{"formula": "hydrogen interstitial close to the amorphous Hf0.5Zr0.5O2/amorphous SiO2 interface", "case": "4.5 Å from interface 1 in a-Hf0.5Zr0.5O2, bonded to 1 O for q = +2 and to 1 Hf + 1 Zr for q = -2", "xc": "HISS", "remark": "one site in one model; a metastable level in HSE06; the H stays a proton, with its electrons on the stack's own atoms; its depth differs with its charge; the same calculation in HSE06 missed its lab check", "Et − Ev (0/-1), a-Hf0.5Zr0.5O2 [eV]": 3.13}